With GGA-PBEsol, we obtain for CoPdOS (#160) a mean atomic volume of 13 Å3/atom. Calculations on L12-ordered AgCu3 with PET-OMat-S (machine-learned potential) yield an E_f of 0.1 eV atom⁻¹. With GGA-PBE, we obtain for hexagonal barium vanadium trisulfide an E_f of -1.4 eV atom⁻¹. With GGA-PBE, we obtain for tetragonal γ-lithium metaaluminate (under biaxial strain of +1.6% in the (001) plane) a harmonic mean of the directional hole effective masses of 2.598 m₀, a strain energy per atom of 2.413 meV atom⁻¹ and a mean in-plane normal stress in the tension-positive convention of 2.197 GPa.